P in place of Si at the interface of Er3Si5(0001) on Si(111), 0.65×10¹⁴ per cm²
functional: r2SCAN meta-GGA
remark: an idealized interface; this method failed its lab check
segregation energy (from the interior of Si): -0.78 eV
segregation energy (from the interior of Er3Si5): -0.15 eV
shift of the electron barrier (doped less clean): 0.01 eV

Ru (0001)–HfN (001) interface
functional: r2SCAN+rVV10
work of separation: 3.87 J/m²
work of adhesion (at most twice the metal's surface energy): 3.87 J/m²
contact angle: 79 degrees
spacing: 2.33 Å

a-SiO2/largely crystalline HfO2 stack with a dipole layer of 50% Al/50% Eu oxide
functional: r2SCAN meta-GGA
remark: a learned potential made the glass
threshold shift: -0.202 V
added thickness: 2.307 Å
energy per cation from its crystalline oxide: 0.016 eV

SnSe (010) (Cmcm) grown on β-ThCl4 (001)
functional: r2SCAN+rVV10 with HSE06 band edges
valence offset (film less substrate): 3.35 eV
conduction offset (film less substrate): -1.24 eV

2D heterostructure WTeS/MoSeTe
functional: r2SCAN+rVV10
binding energy: 17.97 meV/Å²
spacing: 3.625 Å
interface dipole: 0.14 eV

junction between GaAs0.375Sb0.625 and Al0.8125Ga0.1875As0.5Sb0.5, pseudomorphic on InP(001)
functional: HSE06+SOC
electron barrier from the first layer into the second: 0.415 eV
hole barrier from the first layer into the second: 0.502 eV
theoretical first layer's gap: 0.648 eV
theoretical second layer's gap: 1.565 eV

substitutional B on Ge or Si sites at the Ge/Si(110) interface, 2D concentration of 1.59×10¹⁴ atoms per cm²
functional: HSE06 hybrid DFT
segregation energy (from the interior of Si): -0.47 eV
segregation energy (from the interior of Ge): 0.14 eV
partition energy (inside Ge less inside Si): -0.61 eV

tetragonal ZnGeAs2 (100) grown on tetragonal CdSnP2 (100), lattice match 2
functional: r2SCAN+rVV10
remark: not checked against measurements
valence offset (film less substrate): 0.39 eV
conduction offset (film less substrate): 0.15 eV

Pt(001) on ZnO(10−10) (wurtzite structure)
functional: r2SCAN+rVV10
remark: this method failed a lab check: a work of adhesion's change between two substrates
work of separation: 2.04 J/m²
work of adhesion (at most twice the metal's surface energy): 2.04 J/m²
contact angle: 101 degrees

amorphous Lu0.7Sn0.3O1.65 on GaN
functional: r2SCAN with hybrid band edges
remark: a learned potential made the glass; this method failed a lab check: barrier for electrons
electron barrier: 0.25 eV

tetragonal MoSi2 (001)/cubic TaC (100) junction
functional: r2SCAN+rVV10
work of separation: 3.60 J/m²
shortest distance across: 1.89 Å
contact potential: 0.94 eV

6H-SiC (0001) with a NbH2 overlayer
functional: r2SCAN meta-GGA
interface energy: 1.34 J/m²

tetragonal TlInTe2 (100) grown on trigonal Ge2Sb2Te5 (0001)
functional: r2SCAN+rVV10 with HSE06 band edges
valence offset (film less substrate): -0.79 eV
conduction offset (film less substrate): -0.21 eV

crystalline NbZr–HfO2 interface, interfacial oxygen 2 nm⁻²
functional: r2SCAN meta-GGA
remark: a learned potential made the glass; this method failed its lab check
effective work function: 3.594 eV

monoclinic TaSe3 (10-1)/tetragonal PdSe (100) interface
functional: r2SCAN+rVV10 with HSE06 band edges
remark: this method failed a lab check: a barrier's change between two metals on one substrate
electron barrier: 0.37 eV
hole barrier: 0.54 eV

InSe (0001) (P-6m2) grown on monoclinic As2Te3 (100)
functional: r2SCAN+rVV10 with HSE06 band edges
valence offset (film less substrate): -0.69 eV
conduction offset (film less substrate): -0.26 eV